DFT results

## Al5AsSb4 (Cm)
GGA-PBEsol results
hole eff. mass (directional harmonic avg.): 0.192 m_0
shear modulus (VRH average): 30.57 GPa
Young's modulus (Voigt–Reuss–Hill average): 77.72 GPa
Poisson's ratio νH in the Hill approximation: 0.271
Vickers hardness (empirical model): 4.616 GPa

## cubic Zn3SrO4 (Pm-3m)
rigid-ion Morse (force field) results
isotropic aggregate VP: 5.821 km s⁻¹
S-wave velocity of the polycrystalline material: 3.358 km s⁻¹
θD from the mean sound velocity: 488.5 K

## monoclinic Bi3Al2Ga3Sb2 (C2)
r²SCAN results
unit-cell parameter a: 14.02 angstrom
lattice parameter b: 6.274 angstrom
c: 9.918 angstrom
D_calc: 6.099 g cm⁻³
avg. NN distance rNN: 2.693 angstrom
∠(a, c) of the conventional cell: 135.0 deg

## orthorhombic SrS3 (Aea2)
PBEsol+D3 results
theoretical bandgap: 0.77 eV